Simulation summary

compound  space group  case  theory  remark  result
amorphous Ga-Zn mixed oxide with a molar Ga-to-Zn ratio of 5:1  -  Ga atom (bonded to 5 O; 3.33 Å from the defect) at an O vacancy (charge +2; the missing O was bonded to 1 Ga and 2 Zn; nearest metals Ga at 2.3 Å, Zn at 2.9 Å, Ga at 2.9 Å, Zn at 2.9 Å and Ga at 3.3 Å)  HSE06 on r2SCAN geometries  such values missed their lab check; a learned potential made the glass  quadrupole coupling C_Q of ⁷¹Ga 14.9 MHz
amorphous InGaZnO$_4$ quenched at 270 K/ps  -  O atom (bonded to 1 In, 1 Ga and 2 Zn; 2.74 Å from the defect) at interstitial H (charge +1; as a hydroxyl; nearest metals In at 2.6 Å, In at 2.7 Å, In at 2.8 Å, Ga at 2.8 Å and Zn at 2.9 Å)  HSE06 on r2SCAN geometries  such values missed their lab check; a learned potential made the glass; includes a lasting rearrangement of the glass  quadrupole coupling C_Q of ¹⁷O 4.83 MHz
amorphous InGaZnO_x (In/Ga/Zn molar ratio 2/2/1)  -  Ga atom (bonded to 4 O at 1.80 to 1.89 Å), melt-quench model no. 3, without defects  DFT-r2SCAN  such values missed their lab check; a learned potential made the glass  quadrupole coupling C_Q of ⁷¹Ga 19.9 MHz; field-gradient asymmetry η 0.54
reaction MoCp2Cl2* + Zn* → MoCp2Cl* + ZnCl* on Mo(110)  -  -  harmonic transition-state theory on RPBE//rev-vdW-DF2  the path may rise further; the barrier may be far too high, as the path may not begin at the reactant's lowest pose; only an estimate, as no saddle converged  log10 of the forward rate constant in s⁻¹ (200 °C, per site at unit coverages) -7.5; log10 of the forward rate constant in s⁻¹ (300 °C, per site at unit coverages) -3.8; log10 of the forward rate constant in s⁻¹ (400 °C, per site at unit coverages) -1.2; log10 of the backward rate constant in s⁻¹ (300 °C, per site at unit coverages) -21.7
elementary step Co(CH$_3$N(CH$_3$)CH$_2$CHN(CH$_3$)CH$_3$)(ads) → Co(ads) + CH$_3$N(CH$_3$)CH$_2$CHN(CH$_3$)CH$_3$(ads) on the Co(0001) surface  -  -  harmonic transition-state theory on r2SCAN+rVV10//rev-vdW-DF2  the same calculation in rev-vdW-DF2 missed its lab check on barriers  log10 of the forward rate constant in s⁻¹ (200 °C) 3.2; log10 of the forward rate constant in s⁻¹ (300 °C) 4.9; log10 of the forward rate constant in s⁻¹ (400 °C) 6.1; log10 of the backward rate constant in s⁻¹ (300 °C, per site at unit coverages) 5.4
gaseous SiH2F(NsBu2)  -  name: (di-sec-butylamino)fluorosilane  ωB97M-V//ωB97X-D3(BJ)  -  N 2p share of the orbital emptied by vertical ionization 67 %; C 2p share of the orbital emptied by vertical ionization 18 %; Si 3p share of the orbital emptied by vertical ionization 4 %; root-mean-square radius of the orbital emptied by vertical ionization 1.7 Å
an isolated pair of neutral B and Ga atoms  -  lowest electronic state found, relative to the separate atoms  scalar-relativistic ωB97M-V  not checked against measurements  interaction energy (0.8 Å apart) 67.72 eV; interaction energy (0.9 Å apart) 43.56 eV; interaction energy (1 Å apart) 28.60 eV; interaction energy (1.1 Å apart) 18.81 eV; interaction energy (1.2 Å apart) 11.96 eV; interaction energy (1.3 Å apart) 7.159 eV
otherwise bare Si(001)-(2×1)  -  reaction SiH2Cl* → SiH2* + Cl* (decomposition of an adsorbed fragment; the group's Cl moves to a surface Si atom that is three or more bonds from its site, and its Si atom bonds to a surface Si atom that is two bonds from its site) at the two atoms of one dimer (Si-SiH2Cl and Ge-Cl), slab model with a 2.36 nm² lateral cell  transition-state theory on r2SCAN+rVV10  this method missed its lab check on barriers; a lower path may exist; a state with two lone dangling bonds may have a lower, spin-polarized form  log10 of the rate constant of crossing the barrier in s⁻¹ (400 °C) 7.2; log10 of the rate constant of crossing the barrier in s⁻¹ (600 °C) 8.3; log10 of the rate constant of crossing the barrier in s⁻¹ (800 °C) 8.9; log10 of the rate constant of crossing the barrier in s⁻¹ (1000 °C) 9.4
α-cristobalite SiO$_2$(101) terminated by 4.9 non-geminal single silanol groups per nm²  -  reaction O-H* + SiMe2(NMe2)2 → O-SiMe2(NMe2)* + HNMe2 (first ligand exchange), slab model with a 1.63 nm² lateral cell  ωB97M-V//r2SCAN+rVV10  r2SCAN+rVV10 missed its lab check on barriers; a higher saddle may lie on the way; the by-product is still bonded  reverse barrier (from the adsorbed products) 0.00 eV
the gas-phase dissociative electron attachment e⁻ + CCl2Br2 → CClBr2⁻ + Cl  -  -  r2SCAN-D4//ωB97X-D3(BJ)  not checked against measurements  thermochemical threshold energy at 0 K 0.56 eV
the gas-phase dissociative electron attachment e⁻ + GeH2(PMe3) → GeH(PMe3) + H⁻  -  -  r2SCAN-D4//ωB97X-D3(BJ)  not checked against measurements  thermochemical threshold energy at 0 K 2.18 eV
Cu(111) (clean surface)  -  reaction RuCp2 → C10H9Ru* + H* (by C-H scission; RuCp2 = bis(cyclopentadienyl)ruthenium) at a full inhibitor layer of butylphosphonic acid (bound by BuPO3H2 → PC4H10O3* + ½ H2; 5.4 per nm²), less one molecule per cell,, 1.48 nm² of surface per supercell  r2SCAN+rVV10  not checked against measurements; a higher saddle may lie on the way; an unconfirmed saddle; the inhibitors move aside, over an unknown barrier; the reference layer relaxed to a lower form  transition-state energy (relative to the separated reactants) 2.98 eV; activation barrier (from the adsorbed state) 3.49 eV; shift of the transition-state energy by the inhibitor (inhibited less uninhibited surface, each at its best site) 2.76 eV
process SiF$_2$BrI(g) + e⁻ → SiF$_2$I(g) + Br⁺(g) + 2e⁻  -  -  PBE0-D3(BJ)//ωB97X-D3(BJ)  not checked against measurements  thermochemical threshold energy at 0 K 15.68 eV
one gallium atom incorporated in delta-phase Ni$_2$Si at the nickel lattice site 0.7 Å below the (100) surface terminated by nickel  -  shortest axis b, longest axis c, gallium relaxes out of the lattice site  RPBE on rescaled rev-vdW-DF2 geometries  the same calculation in rev-vdW-DF2 missed its lab check on pure metals; reference state: a host atom moved far off its site  segregation energy (from the like site 3.8 Å deep, negative if this site is favored) -1.28 eV
Si(111):H (1 H per top Si)  -  etch step (*Si)GeHCl2 + HF(g) + H2O(g) → *SiH + GeHCl2F(g) + H2O(g) (HF breaking the last Ge-Si back bond, with H2O as the proton's relay), simulation box with 1.15 nm² in-plane area  r2SCAN+rVV10  -  lower bound on the transition state's imaginary frequency 280 cm-1
the reaction SiHI2* → SiI2* + H* on Si-terminated hexagonal MoSi2(10-11)  -  -  harmonic transition-state theory on r2SCAN+rVV10//rev-vdW-DF2  the same calculation in rev-vdW-DF2 missed its lab check on barriers; the surface itself rearranges; the saddle has no imaginary mode on a rigid slab; the barrier may be too low, as DFT didn't follow the whole path  log10 of the backward rate constant in s⁻¹ (300 °C, per site at unit coverages) 6.1
clean RuAl(110)  -  surface Ru atom (bonded to 6 Al and 4 Ru, and to O of the adsorbate; level with the adsorbate-free surface's top heavy atom; one of 2 alike) beside reacted RuO4 (split into O2Ru (on Al and Ru) and 2 × O (on Al and Ru)), at a coverage of 1.00/nm²  r2SCAN on r2SCAN+rVV10 geometries  other products may be lower  Bader charge of Ru (ground state) -1.27 e; Bader charge of Ru (with the core hole, counting its charge) -1.20 e; range of the initial-state Ru 3d5/2 shifts over the like atoms (highest less lowest) 0.09 eV
gas-phase reaction cyclo[C(CHCH2)CHCHCHCHCH] → cyclo[C(CCH2)CHCHCHCHCH] + H  -  -  r2SCAN+rVV10//PBE0-D3(BJ)  -  reaction enthalpy at 298 K 402.3 kJ/mol
5-layer stack of BN in Ab Ca Ac Ba Ab stacking  -  atomic planes listed from the bottom, A/B/C for anions and a/b/c for cations  rev-vdW-DF2  not checked against measurements  theoretical band gap 4.11 eV
amorphous Ga-Zn oxide (Ga:Zn = 1:5)  -  O atom (neighbours Ga at 1.86 Å (which has 3 O), Zn at 2.02 Å (4 O), Zn at 2.07 Å (4 O), Zn at 2.10 Å (4 O); 2.69 Å from the defect) at an O vacancy (charge +1; the missing O was bonded to 2 Ga and 1 Zn; nearest metals Ga at 1.8 Å, Ga at 2.0 Å, Zn at 2.6 Å, Zn at 3.0 Å and Zn at 3.4 Å)  LAK on r2SCAN geometries  not checked against measurements; a learned potential made the glass; this form is never the stable one in HSE06  isotropic ¹⁷O hyperfine coupling -33.9 MHz; principal ¹⁷O hyperfine value (smallest in size) -24.1 MHz; principal ¹⁷O hyperfine value (middle in size) -24.3 MHz; principal ¹⁷O hyperfine value (largest in size) -53.4 MHz
2-atom Al cluster on Ru(0001), with a full layer of H in fcc hollows  -  unreacted adsorbed state  RPBE  the same calculation in r2SCAN+rVV10 missed its lab check; rests on an intact structure that is metastable against reacting with the surface  energy of the heaped or upright form less the flat-lying form 1.21 eV
one Sc atom on free-standing pristine monolayer 1T-PtS2  -  -  rev-vdW-DF2 on r2SCAN+rVV10 geometries  not checked against measurements  barrier to pass through the sheet from its deepest site 2.10 eV
gaseous ZrF  -  name: zirconium monofluoride  PBE0-D3(BJ)//ωB97X-D3(BJ)  a ground state's spin is unsure  electronic energy of the quartet relative to the doublet -0.18 eV
a free-standing (112) film of 8 cation layers cut from tetragonal (P42/nmc) HfO2  -  indexed on a 3.6 × 3.6 × 5.2 Å cell, with 3 NH3 taken up on each face per 36 Å² cell  PBEsol on r2SCAN+rVV10 geometries  not checked against measurements  energy of the crystal that it was cut from relative to the bulk monoclinic (P21/c) phase 134.8 meV per cation
Cu substituting for Al at the coincidence interface of Al-terminated θ-CuAl2(001) with Ti(0001)  -  substituting for Al 3.9 Å from the interface plane, one antisite atom per 1.08 nm², matched at 3:15 surface cells, rotated by 15°, Ti strained by 0.1% and -3.6%  DFT-r2SCAN  not checked against measurements; an idealized interface, with no sites tried inside the Ti; the partner has distorted; may not be fully relaxed; the host has moments that may be an artifact; the interface was relaxed in a higher electronic state  segregation energy from a substitutional site in bulk CuAl2 (negative if bound) -0.28 eV
third transition state in the aqueous cleavage of the Si-O bond of Si(OH)2F-OH by HF  -  3 further explicit waters, etchant at 1 mol/L, associative path; at this point: Si-O breaks  ωB97M-V/SMD//B3LYP-D4  -  Si-O Wiberg bond order (bond to the leaving group) 0.20; intrinsic atomic orbital charge on the central Si 2.01 e; intrinsic atomic orbital charge on the leaving O -0.77 e
amorphous InGaZnO_x (In/Ga/Zn molar ratio 10/1/1)  -  In atom (bonded to 5 O; 2.63 Å from the defect) at interstitial H (charge +1; as a hydroxyl; nearest metals Zn at 2.2 Å, In at 2.5 Å, In at 2.6 Å, In at 2.7 Å and In at 2.9 Å)  HSE06 on r2SCAN geometries  such values missed their lab check, which had only other elements; a learned potential made the glass  quadrupole coupling C_Q of ¹¹⁵In -254 MHz
AlN  P6$_3$mc  primary knock-on nitrogen atom, wurtzite-type, 192-atom supercell at 0 K, one trajectory, recoil atom 4-fold coordinated by Al, launched with 61.6 eV along [0.19 0.81 -1 0.17], 14° from head-on with a bonding partner, Al atom 1.8 Å along the launch line and 0.4 Å off it  r2SCAN molecular dynamics  -  distance of the struck atom from its site (at 2.32 fs) 0.66 Å; distance of the struck atom from its site (at 3.52 fs) 0.94 Å; distance of the struck atom from its site (at 5.47 fs) 1.18 Å; distance of the struck atom from its site (at 8.27 fs) 1.31 Å; distance of the struck atom from its site (at 11.83 fs) 1.57 Å; distance of the struck atom from its site (at 17.12 fs) 2.10 Å
Al(N(CH3)2)(iPr-amd) adsorbed on Al/Ni-terminated NiAl(110)  -  iPr-amd: N,N'-diisopropylacetamidinate  r2SCAN+rVV10//rev-vdW-DF2  the same calculation in rev-vdW-DF2 missed its lab check  formation energy (against Al(s), CH4(g), NH3(g) and H2(g)) 5.97 eV
wurtzite AlN with Li on 16.7% of the cation sites and P on 16.7% of the cation sites  -  stress-free, one quasi-random Al32Li8P8N48 cell  DFT-HSE06  -  static permittivity perpendicular to c (at fixed strain) 10.50; static permittivity along c (at fixed strain) 11.48
amorphous In-Ga-Zn oxide (In:Ga:Zn = 2:1:1)  -  O atom (neighbours Ga at 1.84 Å (which has 4 O), Zn at 2.19 Å (4 O), In at 2.26 Å (5 O), In at 2.35 Å (5 O); 2.91 Å from the defect) at an O vacancy (charge 0; the missing O was bonded to 2 In, 1 Ga and 1 Zn; nearest metals Ga at 1.7 Å, In at 2.0 Å, In at 2.2 Å, Zn at 2.2 Å and Zn at 3.1 Å)  HSE06 on r2SCAN geometries  such values missed their lab check; a learned potential made the glass; it may ionize in a larger cell  quadrupole coupling C_Q of ¹⁷O 4.04 MHz; field-gradient asymmetry η 0.70
the gas-phase dissociative electron attachment e⁻ + NbCl4 → NbCl3⁻ + Cl  -  -  B2GP-PLYP-D3(BJ)//ωB97X-D3(BJ)  not checked against measurements  thermochemical threshold energy at 0 K 2.13 eV